We ran RPBE//r2SCAN+rVV10 on the reaction AsH3(g) → AsH2* + H* (dissociative adsorption) at the two atoms of one dimer (bare Si and bare Si) on clean Si(001)-(2×1) with a subsurface Sb atom under the reaction site (A = 2.36 nm² per surface cell) (remark: not checked against measurements) and found that its product energy referenced to the separated reactants is -1.62 eV and its energy of the product at the best site found, relative to the separated reactants is -1.83 eV.

When gaseous NbCl5 (name: niobium pentachloride) is calculated with binary-encounter-Bethe (BEB) theory on Hartree-Fock orbitals with an ωB97M-V threshold (remark: not checked against measurements; Hartree-Fock's electronic state may differ from DFT's), the maximum total EI cross section is 18.3 Å² and the incident electron energy at maximum ionization cross section is 73 eV.

When the Sb_Si–V_Si center in Si (M_tot = 0 μ_B at q = +1, M_tot = 1 μ_B at q = 0) is calculated with HISS (remark: the spin is unsure), the ΔQ (+1/0) is 1.71 amu^½ Å and the peak atomic displacement for the +1/0 charge-state pair is 0.23 Å.

When the removal of one surface atom as RuBr4(g) on ruthenium (0001) surface, bare before adsorption, with 7.9 × 10¹⁴ Br atoms/cm² adsorbed (surface area of 0.76 nm² per cell) is calculated with rev-vdW-DF2//r2SCAN+rVV10 (remark: not checked against measurements; an upper bound), the removal energy at the easiest site found, with any ligands taken from the surface is 8.04 eV.

We ran transition-state theory on HSE06-D3(BJ)//r2SCAN+rVV10 with a ωB97M-V cluster correction on the etch step (*Ge)(*GeH)2GeH + HF(g) + H2O(g) → (*Ge)(*GeH)2GeF + H2(g) + H2O(g) (HF replacing H, with H2O as the proton's relay) on H-covered Ge(110) with one adatom bound to each topmost Ge (simulation cell of 1.36 nm²) (remark: r2SCAN+rVV10 missed its lab check on barriers) and found that its log10 k (k in s⁻¹, reaction from the adsorbed state, 25 °C) is -17.9, its log10 k (k in s⁻¹, reaction from the adsorbed state, 250 °C) is -5.6 and its log10 k (k in s⁻¹, reaction from the adsorbed state, 600 °C) is 0.9.

When an O atom (of a hydroxyl; neighbours In at 2.08 Å (which has 4 O), In at 2.15 Å (6 O); H at 0.985 Å; 0.98 Å from the defect) at interstitial H (charge +1; as a hydroxyl; nearest metals Ga at 2.4 Å, In at 2.4 Å, In at 2.7 Å, Zn at 2.8 Å and Zn at 3.0 Å) in In-Ga-Zn oxide (amorphous, 2:1:2 metal atomic ratio) (1 eV broadening, energies calibrated against the measured ZnO peak) is calculated with LAK with a full core hole on r2SCAN geometries (remark: not checked against measurements; a learned potential made the glass), the X-ray absorption cross-section σ at O K-edge peak 1 of 3 is 0.84 Mb, the oxygen K-edge photoabsorption cross section at peak 2 of 3 is 1.16 Mb and the σ_peak (O K-edge XAS, peak 3 of 3) is 0.35 Mb.

When the gas-phase reaction Si(NMe2)3(O2CH) → Si(NMe2)3 + O2CH is calculated with a collision-limit estimate on r2SCAN-D4//PBE0-D3(BJ) (remark: not checked against measurements), the upper-bound log10 k(p→∞) at 200 °C, with k in s⁻¹ is -32.1, the upper-bound log10 k(p→∞) at 300 °C, with k in s⁻¹ is -23.0 and the upper-bound log10 k(p→∞) at 400 °C, with k in s⁻¹ is -16.6.

We ran rev-vdW-DF2//r2SCAN+rVV10 on the reaction O-Hf(NEtMe)3* + AcOH → O-Hf(NEtMe)2(OAc)* + HNEtMe (co-reactant's ligand exchange; following O-H* + Hf(NEtMe)4 → O-Hf(NEtMe)3* + HNEtMe; the grafted Hf is bonded to one O and one OH of the surface) on hydroxylated α-cristobalite SiO2(101) with 4.9 single silanols per nm² (A = 1.63 nm² per surface cell) (remark: not checked against measurements) and found that its adsorption energy before reaction (negative if bound) is -0.80 eV and its reaction energy at the most stable site found, from separated reactants to separated products is -1.15 eV.

When a Zn atom (bonded to 4 O; 3.18 Å from the defect) at interstitial H (charge -1; as a hydroxyl; nearest metals In at 2.5 Å, In at 2.6 Å, Zn at 2.6 Å, Zn at 2.7 Å and In at 2.9 Å) in amorphous In-Ga-Zn oxide (In:Ga:Zn = 5:1:6) is calculated with HSE06 on r2SCAN geometries (remark: such values missed their lab check; a learned potential made the glass; it may ionize in a larger cell; metals trap two of the electrons, and in HSE06 such forms are almost never as stable as charge +1; includes a lasting rearrangement of the glass; the sign means little, as η is near 1), the ⁶⁷Zn NQCC (C_Q) is -28.5 MHz.

We ran harmonic transition-state theory on RPBE//rev-vdW-DF2 on the reaction Mo(CH3)Cl3* + H* → MoCl3* + CH4* on the Mo(110) surface (remark: probably too high; only an estimate, as no saddle converged; further bonds break past the saddle) and found that its log10 of the backward rate constant in site⁻¹ s⁻¹ at 300 °C and unit coverages is 3.4.

We ran r2SCAN+rVV10//rev-vdW-DF2 on a Rh2Si(110) slab [Pnma, No. 62] (outer planes as cut: Si/Rh/Rh/Rh at depths of 0.0/0.2/0.6/0.8 Å, axes: 5.5 × 3.9 × 7.4 Å) (remark: not checked against measurements) and found that its electron work function is 4.8 eV.

We ran LAK on N on O's site in a stack of amorphous HfO2 between TiN(001) electrodes with 5.2 more O per nm² (9.5 Å from the electrode's outer plane at interface 1, in the amorphous HfO2, at a site bonded to 4 Hf, 8.6×10¹³ per cm²) (remark: one site in one model; includes a wider rearrangement of the stack; not checked against measurements) and found that its E_form (EF = electrode Fermi level, μ referenced to molecular N2 and O2) is 4.50 eV.

We ran a collision-limit estimate on r2SCAN-D4//PBE0-D3(BJ) on the gas-phase reaction WOF4 → WOF3 + F (remark: not checked against measurements) and found that its upper-bound log10 k(p→∞) at 200 °C, with k in s⁻¹ is -42.5, its upper-bound log10 k(p→∞) at 300 °C, with k in s⁻¹ is -31.9 and its upper-bound log10 k(p→∞) at 400 °C, with k in s⁻¹ is -24.4.

When heavily S-doped GaN (P6₃mc) at a doping level of 9.2×10²⁰ cm⁻³ (2.08% of N replaced) (periodic charge-neutral doping, pristine r2SCAN lattice constants, SOC not included) is calculated with HSE06 on r2SCAN geometries (remark: this method missed its lab check), the absorption-edge blueshift of the pristine host in the rigid-band approximation (RBA) at equivalent electron doping is 1.324 eV, the optical mass m_opt of the unperturbed host bands filled to the same electron concentration is 0.406 mₑ and the bare plasma energy for the same number of electrons in the rigid bands of the undoped host is 1.76 eV.

We ran PBEsol (partly with r2SCAN force constants) + T-matrix and Boltzmann transport on the point defect As_Hf in monoclinic HfO2 [P21/c, No. 14] (charge state -1, free-carrier scattering neglected, defect concentration 1×10²⁰ cm⁻³, lattice parameters a < b < c) (remark: the same calculation in r2SCAN missed its lab check on dopants that give free carriers; the defect's scattering is probably a little low; the host's anharmonic force constants fit less well than usual) and found that its a-axis phonon thermal conductivity at room temperature is 11.9 W/m·K, its phonon thermal conductivity in the b direction at room temperature is 13.7 W/m·K and its lattice thermal conductivity perpendicular to the ab plane at room temperature is 10.3 W/m·K.

We ran a collision-limit estimate on CCSD(T)//PBE0-D3(BJ) on the gas-phase reaction ZrI4 → ZrI3 + I (remark: not checked against measurements) and found that its upper-bound log10 k(p→∞) at 200 °C, with k in s⁻¹ is -18.9, its upper-bound log10 k(p→∞) at 300 °C, with k in s⁻¹ is -12.5 and its upper-bound log10 k(p→∞) at 400 °C, with k in s⁻¹ is -8.0.

We ran LAK on r2SCAN geometries on an In atom (bonded to 6 O; 2.56 Å from the defect) at interstitial H (charge +1; as a hydroxyl; nearest metals Ga at 2.4 Å, In at 2.5 Å, Zn at 2.6 Å, In at 2.6 Å and Zn at 3.0 Å) in In-Ga-Zn oxide (amorphous, 2:1:1 metal atomic ratio) (remark: such values missed their lab check, which had only other elements; a learned potential made the glass; the sign means little, as η is near 1) and found that its C_Q(¹¹⁵In) is 179 MHz.

When the appearance of O⁺ from gaseous ClNO2 under electron impact (co-products: ClNO + 2 e⁻) is calculated with B2GP-PLYP-D3(BJ)//ωB97X-D3(BJ) (remark: not checked against measurements), the minimum energy thermochemically required for the reaction at 0 K is 16.61 eV.

When the gas-phase reaction GaH3(C2H4) → GaH3 + C2H4 is calculated with ωB97M(2)//PBE0-D3(BJ) (remark: this method missed its lab check; a ligand is only loosely held), the bond dissociation enthalpy, ΔH_298 is 35.3 kJ mol⁻¹.

When F occupying the oxygen site in amorphous 3:1:2 In-Ga-Zn oxide (O site, first coordination shell in the undefected structure: 3 In at 2.07, 2.13, 2.15 Å) is calculated with HSE06 (relaxed in HSE06) (remark: a learned potential made the glass; not checked against measurements; one site in one model), the reaction energy ΔE for V_O (charge 0) + ½F2 → filled site (charge +1) with EF at the conduction band minimum (negative if favourable) is -5.16 eV and the reaction energy ΔE for V_O (charge +2) + ½F2 → filled site (charge +1) with EF at the conduction band minimum (negative if favourable) is -4.20 eV.

We ran DFT-PBEsol on the ledge along [1-12] on the (110)-oriented surface of Cu [Fm-3m, No. 225] (unreconstructed, monatomic step, from vicinal (5 3 -1), terrace width 4.1 Å) (remark: rough, as it depends on the slab's thickness; such dipoles came out smaller than the few measured ones) and found that its step dipole moment per repeat unit (positive when it reduces the work function) is 0.014 D.

We ran optB88-vdW//rev-vdW-DF2 on CH3NH2* on Si-terminated IrSi(011) (setting with b < a < c) (remark: the same calculation in rev-vdW-DF2 missed its lab check on binding energies) and found that its harmonic free energy of adsorption at 10 Pa and 200 °C is -0.25 eV, its harmonic free energy of adsorption at 10 Pa and 300 °C is -0.01 eV and its harmonic free energy of adsorption at 10 Pa and 400 °C is 0.24 eV.

We ran DFT-r2SCAN on a Zn atom (neighbours O at 1.88, 1.95, 1.99 and 2.14 Å; nearest metal Zn at 2.82 Å; 2.38 Å from the defect) at an O vacancy (charge +1; the missing O was bonded to 2 Ga and 2 Zn; nearest metals Ga at 1.9 Å, Zn at 2.4 Å, Zn at 2.4 Å, Ga at 2.7 Å and Ga at 3.5 Å) in In-Ga-Zn oxide (amorphous, 1:3:6 metal atomic ratio) (remark: not checked against measurements; a learned potential made the glass; the isotropic part lacks core polarization; this form is never the stable one in HSE06) and found that its isotropic value of the ⁶⁷Zn hyperfine A tensor is 2.6 MHz, its principal value of A(⁶⁷Zn) with the smallest magnitude is 0.5 MHz, its intermediate-magnitude principal value of the ⁶⁷Zn hyperfine tensor is 2.0 MHz and its principal ⁶⁷Zn HFCC (largest in magnitude) is 5.3 MHz.

When the Σ5 (310)[001] symmetric tilt grain boundary in θ-CuAl2 is calculated with LAK + Landauer transport (remark: the same calculation in r2SCAN missed its lab check on pure metals' clean boundaries; may include another fault beside the boundary), the RA is 0.524 fΩ m², the mean electron reflection probability is 32.3 % and the Landauer G/A is 0.6163 ×10¹⁵ S/m².

We ran r2SCAN+rVV10 on a capacitor stack at 0 V (film: wurtzite Al0.67Sc0.33N (0001), both electrodes: B-terminated ZrB2 (0001)) (8 cation planes thick, ordered alloy with zigzag chains of the rarer cation, AlB2-type ZrB2 strained to fit the film, abrupt single-domain model, at the interface that the polarization points toward) (remark: not checked against measurements) and found that its distance along the interface normal from the film's last cations to the 1st electrode layer is 2.32 Å, its buckling of the first electrode layer is 0.06 Å, its net Bader charge on the half of the electrode adjacent to the interface is -5.18 e/nm², its average Bader charge of the film's outermost N atoms is -2.21 e and its maximum protrusion of film nitrogen beyond the film's outermost cations is -0.54 Å.

We ran optB88-vdW//rev-vdW-DF2 on the reaction Ru(s) + SiH(CH3)3(g) → RuSi(s) + 1/2 C(s) + 5/2 CH4(g) (remark: not checked against measurements) and found that its reaction energy from total electronic energies is -1.34 eV, its ΔrG at 200 °C, pi = 1 bar for every gas is -2.07 eV, its ΔrG at 300 °C, pi = 1 bar for every gas is -2.23 eV and its ΔrG at 400 °C, pi = 1 bar for every gas is -2.37 eV.

When gaseous SnH2(tBu) (name: (tert-butyl)dihydridotin) is calculated with ωB97X-D3(BJ), the q_Hirshfeld(Sn) is 0.26 e, the Hirshfeld atomic charge of each terminal H bound to the Sn centre is -0.10 e, the t-butyl Hirshfeld charge is -0.05 e, the Hirshfeld spin on Sn is 0.76, the Hirshfeld spin density on each terminal H of the central Sn atom is 0.05 and the Hirshfeld spin population on the tert-butyl ligand is 0.13.

When the [Ni(C6H4O2)2(H2O)2]²⁻ dianion in the aqueous phase (octahedral, triplet, ligand bound by 4 phenolic O; ligand, in any protonation state: catecholate) is calculated with B3LYP-D4/C-PCM with no outer waters, the shortest bond length from Ni to the ligand's phenolic O is 2.021 Å, the longest bond length from Ni to the ligand's phenolic O is 2.067 Å, the shortest nickel–water bond length is 2.195 Å and the largest Ni–Ow bond distance is 2.374 Å.

We ran r2SCAN+rVV10 on the reaction N(surface) + 3/2 F2(g) → 3 F(surface) + 1/2 N2(g) on originally adsorbate-free β-Si3N4(10-10) with 1.5 × 10¹⁴ N atoms/cm² each replaced by 3 F (surface area of 1.32 nm² per cell) (remark: not checked against measurements; a rebuilt layer, which a real surface needn't reach) and found that its cumulative average reaction energy up to this coverage, starting from zero is -15.38 eV.

When the aqueous cleavage of the Si-O bond of SiF3-OSi(OH)3 (a cluster model of SiO2) by H3PO4 with H3O⁺ (3 further explicit waters, etchant at 1 mol/L, its parts already together, a second alternative to the lowest path found, associative path) is calculated with r2SCAN-D4/SMD//B3LYP-D4 (remark: this method missed its lab check), the effective activation Gibbs energy at 25 °C (maximum rise above the lowest preceding minimum, reactants included) is 54.3 kJ mol⁻¹.

When Ca2MgPd2 [Immm, No. 71] is calculated with r2SCAN + SOC (remark: not checked against measurements), the a-axis ρ₀λ figure of merit in the constant-mean-free-path approximation is 12.7 ×10⁻¹⁶ Ω m², the resistivity–mean free path product for transport along b, constant-λ approximation is 13.7 ×10⁻¹⁶ Ω m², the (ρ₀λ)_c, constant mean free path is 17.3 ×10⁻¹⁶ Ω m² and the direction-averaged ρ₀λ product (constant mean free path approximation) is 14.4 ×10⁻¹⁶ Ω m².

We ran DFT-r2SCAN on the recoil ejection of GeH2 from the surface of Si0.5Ge0.5(100)-(2×1), with one H on each dimer atom, then modified (added HCl: 2.4 per nm²) (kick along the outward normal to the group GeH2 as a whole, which has 2 Ge-Ge bonds to the surface and whose Ge lies 3.11 Å below the highest atom, 1.22 nm² cell at 0 K) (remark: not checked against measurements) and found that its unrelaxed removal energy of neutral GeH2 (all atoms fixed) is 4.25 eV.